Calculated properties

At the HSE06 level, Fr3Sb2Cl9 (space group Pnma) shows a calculated energy band gap of 2.99 eV.